| compound | space group | system | functional | ΔE vs. the undeformed cell [meV atom⁻¹] | σ_uniaxial (tensile > 0) [GPa] |
|---|---|---|---|---|---|
| FeTaO2Se2 | P2/m | +1.5% uniaxial strain along [001] | PET-OMat-S (machine-learned potential) | 1.035 | 1.379 |
| ordered Ga0.875Al0.125N | #8 | -0.5% axial strain in the [010] direction | MACE-MPA-0+D3(BJ) (machine-learned potential) | 0.239 | -1.359 |